Calculated properties

We ran HSE06@PBE on AlGaAg2Se4 [#82] and found that its calculated bandgap is 1.7 eV. We ran DFT (LDA) on a sheet of BiSbSeTe2 (two layers, parallel, Te over Te) and found that its calculated bandgap is 0.5 eV. When Al2GaInSc2N6 [#99] (1 + 1 superlattice) is calculated with DFT-HSE06, the calculated bandgap is 1.7 eV. When LiNbO3-type lithium metatantalate is calculated with HSE06@PBE, the calculated bandgap is 5.8 eV. In experiments on it, the band gap is 4.6 eV. We ran HSE03 on Sn2WZrSe8 [#12] and found that its calculated bandgap is 0.0 eV. When a 2D sheet of stannic sulfide (two layers, parallel, S over S) is calculated with HSE06+D3(BJ), the calculated bandgap is 2.3 eV. We ran DFT (LDA) on a sheet of NiSO (two layers, turned 180°, O over S) and found that its calculated bandgap is 0.0 eV. We ran HSE06@PBE on a sheet of MoTe2 (two layers, turned 180°, Te over Te) and found that its calculated bandgap is 1.5 eV. We ran PBEsol+SOC on Ti2SiPb [#47] and found that its calculated bandgap is 0.0 eV. When cesium thallium trichloride [#225] is calculated with HSEsol, the calculated bandgap is 1.7 eV. As measured, CsTlCl3 (perovskite) has an optical gap of 2.5 eV (approximate value). We ran HSEsol on sodium tetraiodoindate [#156] and found that its calculated bandgap is 0.0 eV.